Simulation summary

| formula | symmetry | system | theory | density of electronic states g(E) within roughly 0.2 eV on either side of the Fermi level [states/eV per atom] |
|---|---|---|---|---|
| SrAuP | I4̄m2, no. 119 | (100) face, thickness t = 8.6 Å | r2SCAN+SOC | 0.372 |